Computed values

Compound & Symmetry & Case & experiment & Method & Remark & Result \\
\hline
Au2HgGeS2Te2 & Fmm2 & - & - & WC & - & density of states within about 0.2 eV of the Fermi level 0.106 states/eV per atom \\
La4O & Pm-3m & -2.4% biaxial strain in the (110) plane & - & HSE06 hybrid DFT & - & density of states within about 0.2 eV of the Fermi level 0.931 states/eV per atom; energy relative to the unstrained cell 9.242 meV/atom; mean in-plane stress, positive in tension -2.254 GPa \\
HfPtPdCu & I-4m2 & +2.4% biaxial strain in the (001) plane & - & DFT (PBEsol) & - & density of states within about 0.2 eV of the Fermi level 0.377 states/eV per atom; mean Fermi velocity 5.463 10⁵ m/s; mean in-plane stress, positive in tension 5.291 GPa \\
MoCoRh5Al & Pmmm & - & - & HSE06 hybrid DFT & - & density of states within about 0.2 eV of the Fermi level 0.367 states/eV per atom \\
V2Fe & P-3m1 & at 7.5 GPa & - & WC & - & density of states within about 0.2 eV of the Fermi level 0.578 states/eV per atom \\
ordered PbGe0.25Sn0.75 & Cmm2 & +1.2% uniaxial strain along [001] & - & DFT (PBEsol) & - & density of states within about 0.2 eV of the Fermi level 0.203 states/eV per atom; energy relative to the unstrained cell 0.530 meV/atom; uniaxial stress, positive in tension 0.330 GPa \\
LuScZnIn & I4/mmm & +1.5% biaxial strain in the (110) plane & - & HISS+SOC & - & density of states within about 0.2 eV of the Fermi level 0.489 states/eV per atom; energy relative to the unstrained cell 2.473 meV/atom; mean in-plane stress, positive in tension 1.279 GPa \\
GeSb2Se2Te2 & R-3m & -1% biaxial strain in the (10-10) plane & - & r2SCAN meta-GGA & - & density of states within about 0.2 eV of the Fermi level 0.110 states/eV per atom; energy relative to the unstrained cell 1.562 meV/atom; mean in-plane stress, positive in tension -0.882 GPa \\
Ba2MgSbO6 & Fm-3m & - & - & WC & - & density of states within about 0.2 eV of the Fermi level 0.755 states/eV per atom \\
LiAl2 & Fm-3m & - & - & LDA (VWN) & - & density of states within about 0.2 eV of the Fermi level 0.377 states/eV per atom; mean Fermi velocity 10.94 10⁵ m/s \\
YMn2Si2 & I4/mmm & on the lattice of ScMn2Si2 & unstrained YMn2Si2 (I4/mmm): ordered moment = 2.4 μB (for Mn) & DFT (PBEsol) & - & density of states within about 0.2 eV of the Fermi level 0.507 states/eV per atom; spin polarisation near the Fermi level 18.45 %; largest spin moment on one atom 1.590 μB \\
CaLaIr & I4mm & - & - & HSE06 hybrid DFT & doubtful & density of states within about 0.2 eV of the Fermi level 0.590 states/eV per atom; mean Fermi velocity 2.262 10⁵ m/s \\
Ba2TiNbO6 & Fm-3m & at 2 GPa & - & DFT-LDA & - & density of states within about 0.2 eV of the Fermi level 0.211 states/eV per atom \\
RhNi3 & I4/mmm & on the lattice of CoNi3 & - & r2SCAN+rVV10 & - & density of states within about 0.2 eV of the Fermi level 0.966 states/eV per atom; mean Fermi velocity 3.210 10⁵ m/s; spin polarisation near the Fermi level -59.81 %; largest spin moment on one atom 0.811 μB \\
TiTa4 & R-3m & -2.4% biaxial strain in the (0001) plane & - & DFT-LDA & - & density of states within about 0.2 eV of the Fermi level 1.545 states/eV per atom; energy relative to the unstrained cell 16.85 meV/atom; mean in-plane stress, positive in tension -6.471 GPa \\
Mg6LaHf & P4/mmm & - & - & HSE06 hybrid DFT & - & density of states within about 0.2 eV of the Fermi level 0.460 states/eV per atom \\